Cu<sub>3</sub>In<sub>2</sub>Pd<sub>3</sub> (Pmmm, #47) was studied in DFT (r2SCAN), where its shear modulus μ equals 51.1 GPa, its tensile modulus equals 137 GPa, its Poisson's coefficient ν equals 0.34, its ρ equals 10.3 g/cc, its bulk modulus (K) equals 146 GPa and its A<sub>U</sub> equals 0.79.
Within DFT (r2SCAN), tetragonal Tb2Pd2Sn (#127) is found to have a L* value of 75, an a* value of 2, a yellowness (b*) of 0.00 and a C* value in CIELAB color space of 2.
Within DFT (r2SCAN), MgRh<sub>5</sub>Sc<sub>6</sub> (Immm, #71) is found to have a closest Sc–Rh contact distance of 2.76 Å and a closest Sc–Mg contact distance of 2.87 Å.
NiIr2Zn4 (I4/mmm) was studied in DFT (r2SCAN), where its L* value equals 81, its a* value equals 2, its yellowness (b*) equals 1 and its C* value in CIELAB color space equals 3.
Within DFT (r2SCAN), NaCaYH6 (P-6) is found to have a calculated E<sub>g</sub> of 3.61 eV.
Within DFT (r2SCAN), AuPdPt<sub>4</sub> (P4/mmm, #123) is found to have a principal component of the electric field gradient at the palladium site of 3.38 ×10²¹ V/m², a (V<sub>xx</sub> − V<sub>yy</sub>)/V<sub>zz</sub> at the Pd site of 0.00, a size of the Pd NMR quadrupolar coupling C<sub>Q</sub> of 53.9 MHz and a highest zero-field quadrupole resonance frequency of the Pd nuclei of 16.2 MHz.
In<sub>3</sub>Sn (I4/mmm, #139) was studied in DFT (r2SCAN), where its mean net atomic charge of In from Bader analysis equals 0.05 e and its mean net atomic charge of Sn from Bader analysis equals -0.16 e.
Within DFT (r2SCAN), F<sub>5</sub>NaSe (Pnma, #62) is found to have a m<sub>e</sub>* of 7.90 mₑ.